Q: What does HSE give for a Ge dopant on a Si site in CoAl₆Si₂ [#189] (x_Ge = 8.33%)?
A: The density of states within about 0.4 eV of the Fermi level is 0.201 states/eV per atom.

Task: estimate the r2SCAN+rVV10 result for a neutral H interstitial defect in SrCr₂As₂ [#139] (25 atoms/cell) (remark: not the ground state).
Answer: density of states within about 0.4 eV of the Fermi level 0.540 states/eV per atom, spin polarisation near the Fermi level -2.37 %, net spin moment of the cell 29.68 μB and largest spin moment on one atom 2.994 μB

Task: estimate the vdW-DF-cx result for Sr₃AlO [#221].
Answer: density of states within about 0.4 eV of the Fermi level 0.671 states/eV per atom

Q: What does SOGGA give for Cu substituting for Pd in Mg5PdZn2 [Fmmm] (1 in 4) (remark: doubtful)?
A: The density of states within about 0.4 eV of the Fermi level is 0.313 states/eV per atom.

Q: What does BEEF-vdW give for a Nb dopant on a Mo site in W₂MoAl [#40] (1 out of 8)?
A: The density of states within about 0.4 eV of the Fermi level is 0.393 states/eV per atom.

Q: What does HSE give for a neutral P vacancy (next to 3 Ti and 3 V) in TiV₃C₂P₂ [#156] (32 atoms/cell)?
A: The density of states within about 0.4 eV of the Fermi level is 0.357 states/eV per atom.

Task: estimate the HSE result for Pb substituting for Pt in A15 Mo3Pt [Pm-3n] (1 in 8).
Answer: density of states within about 0.4 eV of the Fermi level 0.752 states/eV per atom

Task: estimate the SOGGA result for Pd₂Pt₆Si [#71].
Answer: density of states within about 0.4 eV of the Fermi level 0.934 states/eV per atom